First-principles data

1. Zr36IrAl17C18 (space group #38): DFT (r2SCAN) total magnetic moment per atom 0.00 μB per atom
2. Ta2ReCoAl2 (space group #12): DFT (r2SCAN) total magnetic moment per atom 0.25 μB per atom
3. Ta (space group #223): r²SCAN+rVV10 total magnetic moment per atom 0.00 μB per atom
4. Ag4Hg4V3O12(AsO4) (space group #36): DFT (r2SCAN) total magnetic moment per atom 0.00 μB per atom